Calculated properties

| Formula | Symmetry | System | Theory | Remark | Result |
|---|---|---|---|---|---|
| gaseous RhCp(C2Me2)(CO) | - | name: (2-butyne)(carbonyl)(cyclopentadienyl)rhodium | B2GP-PLYP-D3(BJ)//ωB97X-D3(BJ) | not checked against measurements | vertical ionization energy 7.26 eV; adiabatic ionization energy 6.91 eV; adiabatic electron affinity (the anion is rearranged) 0.01 eV; anion vertical detachment energy (the anion is rearranged) 2.52 eV |
| ThSi2-type YSi2 | - | r2SCAN structure | r2SCAN + spin-orbit coupling + Boltzmann transport with a constant mean free path | the same calculation in r2SCAN missed its lab check | ordinary weak-field Hall coefficient at 295 K (negative if electron-like) (field along a) -0.840 ×10⁻¹⁰ m³/C; ordinary weak-field Hall coefficient at 295 K (negative if electron-like) (field along c) -4.63 ×10⁻¹⁰ m³/C; ordinary weak-field Hall coefficient at 295 K (negative if electron-like) (averaged over directions) -2.10 ×10⁻¹⁰ m³/C |
| β-Si3N4(0001) with 6.0 NH2 and 6.0 NH per nm² | - | etch step (*N)2GeF2 + HCl(g) → (*N)GeClF2 + *NH (HCl breaking the Ge-N back bond; once the site has reacted with 1 HF; Ge in place of the reacting Si atom; the site also has a dative bond to *NH2), 1.50 nm² cell | rev-vdW-DF2//r2SCAN+rVV10 | not checked against measurements; other bonds change too | reaction energy (from the separated reactants to the product, at the best site found) -0.85 eV |
| adsorbate-free Si(001)-2×1 with one Ge atom on the nearest crystallographically similar top site not bonded to the site | - | reaction PH3(g) → PH2* + H* (dissociative adsorption) at the two atoms of one dimer (bare Si and bare Si), 2.36 nm² cell | RPBE//r2SCAN+rVV10 | not checked against measurements; the adsorbed state is at another site | adsorption energy before reaction (negative if bound) -0.76 eV |
| amorphous In-Ga-Zn oxide (In:Ga:Zn = 1:1:4) | - | Zn atom (bonded to 4 O; 3.43 Å from the defect) at an O vacancy holding one H (charge +1; as H on metal; the missing O was bonded to 4 Zn; nearest metals Zn at 2.1 Å, Zn at 2.3 Å, Zn at 2.4 Å, Zn at 2.6 Å and Zn at 3.3 Å) | r2SCAN | not checked against measurements; a learned potential made the glass; includes a lasting rearrangement of the glass; without the cell's charged background, about 0.2 eV higher per unit of positive charge; with the core hole its sign may differ | initial-state Zn 1s binding-energy shift (relative to its element's mean in the defect-free film) 0.34 eV; initial-state Zn 1s binding-energy shift (relative to the same atom without the defect) 0.04 eV |
| wurtzite GaN (0001) slab model (space group P63mc, 3 cation layers, no substrate) | - | 2×2 cell, with 3 × (OH⁻ added on the positive face and H⁺ added on the negative face) per 35 Å² cell | r2SCAN+rVV10 | the same calculation in HSE06 missed its lab check; sensitive to the arrangement of H; the k-mesh can miss a band edge | ionisation energy (from the bulk band edge, polarization's positive face) 6.82 eV; ionisation energy (from the bulk band edge, polarization's negative face) 4.40 eV |
| GaP | - | W-on-Ga substitution, charge -1, no free-carrier scattering, 1e20 defects/cm³ | HSE06 (partly with r2SCAN force constants) + T-matrix and Boltzmann transport | the same calculation in r2SCAN missed its lab check on dopants that give free carriers; from a small supercell, whose images affect the defect strongly | lattice thermal conductivity at 300 K (with only the defect's mass change) 39.0 W/(m K) |
| V | Im-3m | H in an interstitial position, most stable site, H next to 4 V | r2SCAN | run without spin, though r2SCAN would give the crystal moments | shortest H-V distance 1.76 Å; distance of H from the nearest ideal V site 1.67 Å |
| a-InGaZnO (In:Ga:Zn = 3:1:2) | - | O atom (bonded to 3 In and 1 Ga; 3.36 Å from the defect) at an O vacancy holding two H (charge 0; as two H on metals; the missing O was bonded to 1 In, 1 Ga and 2 Zn; nearest metals Zn at 1.9 Å, Ga at 1.9 Å, Zn at 2.2 Å, In at 2.8 Å and Ga at 3.4 Å) | LAK on r2SCAN geometries | such values missed their lab check; a learned potential made the glass; the sign means little, as η is near 1 | quadrupole coupling C_Q of ¹⁷O 2.78 MHz |
| gaseous Al(NMe2) | - | name: (dimethylamido)aluminium | ωB97M-V//ωB97X-D3(BJ) | not checked against measurements | adiabatic ionization energy 7.71 eV |
| glassy InGaZnO4 | - | O atom (bonded to 2 In, 1 Ga and 1 Zn; 2.88 Å from the defect) at an O vacancy (charge 0; the missing O was bonded to 3 In and 1 Ga; nearest metals Ga at 1.8 Å, In at 2.0 Å, In at 2.3 Å, In at 2.6 Å and Ga at 3.6 Å) | r2SCAN | not checked against measurements; a learned potential made the glass; it may ionize in a larger cell; with the core hole its sign may differ | initial-state O 1s binding-energy shift (relative to its element's mean in the defect-free film) -0.41 eV; initial-state O 1s binding-energy shift (relative to the same atom without the defect) 0.07 eV |
| CoSi2 | Fm-3m | free-standing 0.82 nm thick (111) film, 8 atomic layers, both faces Si-terminated and cut 1.53 Å above the next Si layer, 300 K, current along [1-21] | PBEsol on rescaled r2SCAN geometries | not checked against measurements | ballistic conductance per width (Fermi level shifted by -0.2 eV) 8.47 G₀/nm; ballistic conductance per width (Fermi level shifted by -0.1 eV) 7.65 G₀/nm; ballistic conductance per width (Fermi level shifted by +0.1 eV) 7.31 G₀/nm; ballistic conductance per width (Fermi level shifted by +0.2 eV) 7.56 G₀/nm |